First-principles data

Nb-Au compound Nb5Au [C2/m, no. 12]
functional: HSE
remark: doubtful: it includes the strain energy of another functional's geometry
enthalpy of formation: -0.1 eV atom⁻¹

Ta-Ti-Al compound Ta4TiAl3 [Fmmm, no. 69]
functional: LAK
electronic density of states near the Fermi level (within about 0.2 eV): 0.795 states/eV per atom

Pt2Zn4GaSi [P-62m]
functional: TM
remark: doubtful: it includes the strain energy of another functional's geometry
energy difference ΔE with respect to the P-6m2 ordered configuration: -17.08 meV per atom

ScRh4In3 [R-3m], +2.25% shear strain between [1-100] and [0001]
functional: HSEsol
ΔE vs. the undeformed cell: 1.885 meV per atom
shear component of the stress tensor: 1.714 GPa

Cu-Ga-Sn compound Cu3Ga2Sn [Amm2, no. 38]
functional: GGA-PBEsol
electronic density of states near the Fermi level (within about 0.2 eV): 0.367 states/eV per atom

AcAgSeO6 [P312, no. 149]
functional: GGA-PBEsol
cell volume per atom: 14 Å³ per atom

Co-Al compound Co2Al3 [P-3m1, no. 164]
functional: GGA-PBEsol
remark: without LO-TO splitting
highest Γ-point phonon frequency: 392 1/cm

Ti-Nb-Cu compound Ti3NbCu3 [R3m, no. 160]
functional: SevenNet-0 (machine-learned potential)
cell volume per atom: 15 Å³ per atom